Hf2CoAl3 in P63/mmc / r2SCAN meta-GGA / net magnetization: 0.29 μB per atom
La₂BaSe₄ in #122 / HSE06 hybrid DFT / formation energy per atom: -2.29 eV/atom
Ti10GeSb6 in P-31m / r2SCAN meta-GGA / bulk modulus K: 123 GPa
FeMn₂Ge₃ in #65 / r2SCAN meta-GGA / max. atomic moment: 2.44 μ_B / magnetization: 0.81 T / absolute spin polarisation at the Fermi level: 6 % / energy of the lowest non-ferromagnetic order relative to the ferromagnetic state: 8 meV per magnetic atom